Simulation summary

formula  space group  functional  bulk elastic modulus [GPa]
MoZnInF6  P312, no. 149  PET-OMat-S (machine-learned potential)  32
Ti2Pt2GeSi  P-4m2, no. 115  SevenNet-l3i5 (machine-learned potential)  150
Ta2V3Co  R-3m, no. 166  PET-OMat-S (machine-learned potential)  198
Fr2RbK3H6  Cm, no. 8  GGA-PBEsol  12
TaPt2Cu  Pmmm, no. 47  EAM (force field)  206
RuPdAlGa  Pmmm, no. 47  PET-OMAD-S (machine-learned potential)  184
Nb6NiGa  Pm-3, no. 200  PET-OMat-S (machine-learned potential)  162
TaTi2Al4  I4/mmm, no. 139  GGA-PBEsol  130
ZrAgAl  P-6m2, no. 187  BLYP  96
Mg3SnTe4  P4/mmm, no. 123  HSE06  48
SrLa3Zn2  P4/mmm  GGA-PBEsol  32
BeZn2S3  P3m1  GGA-PBEsol  84